r²SCAN predicts that a substitutional zirconium impurity at the aluminum site paired with a substitutional carbon impurity at the nitrogen site in AlN (defect charge of 0) (remark: such values missed their lab check) has an initial-state N 1s binding-energy shift from the perfect crystal (mean over 3 atoms 2.5 Å from the defect's centre) of 0.09 eV, an initial-state N 1s binding-energy shift from the perfect crystal (mean over 3 atoms 3.9 Å from the defect's centre, the 3rd highest in value of 3 sorts there) of -0.17 eV, an initial-state N 1s binding-energy shift from the perfect crystal (mean over 2 atoms 3.9 Å from the defect's centre, the 2nd highest in value of 3 sorts there) of 0.18 eV and an initial-state N 1s binding-energy shift from the perfect crystal (one atom 3.9 Å from the defect's centre, the highest in value of 3 sorts there) of 0.48 eV.